Crystal  Space group  Case  Functional  Remark  Result
cubic DyFeO3(211)  Pm-3m, No. 221  -  r2SCAN+U  perhaps lowered by a distortion  surface energy 1.46 J/m2
orthorhombic O4SnZr  Cmmm, No. 65  -  r2SCAN+rVV10  -  shear modulus 98 GPa; Young's modulus 254 GPa
rhombohedral NTi3  R-3c, No. 167  -  r2SCAN+DMFT at 600 K with no U on the anions  -  weight of the conductivity under 0.5 eV by DMFT, as a share of the bands' 93 %; daylight transmittance of a metal's 10 nm film by DMFT 25 %; solar absorptance of a flat surface by DMFT 45.2 %; absorption coefficient at 5000 nm by DMFT 22.1 per μm; reflectance at 5000 nm by DMFT 82 %; paramagnet's gap in DMFT's optics 0.0 eV
triclinic STeTl(001)  P1, No. 1  -  r2SCAN+rVV10  -  surface energy 0.28 J/m2
tetragonal AlTe4Y5(001)  I4/m, No. 87  -  r2SCAN meta-GGA  -  work function 3.19 eV
orthorhombic Ir3Li(010)  Imm2, No. 44  -  r2SCAN meta-GGA  -  surface energy 2.32 J/m2
Mg3Nb2O8  Cmce  -  r2SCAN meta-GGA  -  bulk modulus 110 GPa
Ag2HgSiTe3S  Cm  (11-2) surface  r2SCAN+rVV10  -  surface energy 0.39 J/m2
cubic Al3CTi3  Fd-3m, No. 227  -  r2SCAN meta-GGA  -  bulk modulus 143 GPa
tetragonal AgO4Re  I4_1/a, No. 88  -  r2SCAN meta-GGA  -  electronic permittivity by r2SCAN 4.28
TaNbCu2Al2  Amm2  (111) surface  r2SCAN meta-GGA  -  surface energy 2.38 J/m2
calcite-type AlBO3  -  -  r2SCAN meta-GGA  -  density 3.60 g/cm³; energy above competing phases 2 meV/atom; cohesive energy 6.62 eV/atom